DFT results

wurtzite aluminum nitride (P6₃mc, No. 186), carbon interstitial, charge 0, spin 1, about Cs symmetry, nucleus: N with 4 Al at 1.88 to 1.92 Å, 2.9 Å from the atom with the most spin by r²SCAN on HSE06 geometries (remark: the ground state is unsure) -> C_Q(¹⁴N) 0.14 MHz, N↑ − N↓ in the atom's Voronoi cell 0.048 electrons